When NiRhAl₄ (R3̄m) is calculated with the learned potential PET-OMATPES, the energy above the crystal of the lowest-lying other structure found after optimizing both solely with an ML potential is -82 meV/atom.
We ran the learned potential PET-MAD on Ta₂NbN₃ (P6̄2m) and found that its energy above the crystal of the lowest-lying other structure found after optimizing both solely with an ML potential is 3 meV/atom.